Computed values

At the r²SCAN+U level, I6 Na1 Np1 in R-3 shows a shortest Np–I distance of 2.97 Å and a shortest Na–I distance of 3.23 Å.
According to r2SCAN, Ca1 Ni4 Sn2 Y1 in P-6m2 has a shortest Ni–Sn distance of 2.52 Å, a shortest Y–Ni distance of 2.70 Å and a shortest Ca–Ni distance of 2.93 Å.
According to r2SCAN, Zr4Ta2In3N3 in C2/c has a shortest Ta–N distance of 2.18 Å, a shortest Zr–N distance of 2.26 Å and a smallest indium–indium separation d_min of 3.06 Å.
At the r2SCAN level, La1 Sn1 Zr2 in Cmcm shows a smallest zirconium–zirconium separation d_min of 3.14 Å, a shortest Zr–Sn distance of 3.17 Å and a shortest La–Sn distance of 3.31 Å.